Simulation summary

Compound	Symmetry	System	Functional	Remark	Result
As2SSe2	C2/m	Sb_As (6-fold site), 1/12 substitution	PBEsol+D3(BJ)	doubtful: it includes the strain energy of another functional's geometry	energy of substitution -0.05 eV
(010)-oriented ScIn3S6 surface	P21/m	3.8 Å slab	HSE06	-	surface energy γ 0.14 J/m2
ZrSnS3Se	Pmn21	-	HISS	-	computed largest gap near E_F 1.073 eV; computed energy gap between occupied and unoccupied states 1.073 eV
MgLu2B6	P6/mmm	-	TM	-	density of states within about 0.4 eV of the Fermi energy 0.259 states/eV per atom
Cs3KHf4Te8	R3m	-	r²SCAN	-	ΔH_f -1.03 eV atom⁻¹
(11-20)-oriented Rh2Co3Ni surface	P3m1	7.7 Å slab	PBEsol	-	magnetization M 1.11 Bohr magnetons per atom
Hf2TiS2Se4	P-3m1	neutral Ti vacancy, 36-atom cell	r²SCAN	-	density of states within about 0.4 eV of the Fermi energy 0.286 states/eV per atom
(010)-oriented InAlTe3 surface	Cc	6.4 Å slab	PBEsol	-	electron affinity (EA) 4.20 eV
(11-20)-oriented KIrSe2 surface	R-3m	11.6 Å slab	N12-SX	-	computed smallest direct gap 1.206 eV
Mn2FeCo	-	thin (11-20)-oriented layer, ~7 Å thick, outermost Mn replaced by Ni	HSEsol	-	computed bandgap energy 0.00 eV
Ag6CdBi17S30	Cm	-	PBEsol	-	computed largest gap near E_F 0.462 eV; computed energy gap between occupied and unoccupied states 0.000 eV
CuPtF6	R-3	(10-10) surface, 5.8 Å film	PBEsol	-	vacuum work function 8.45 eV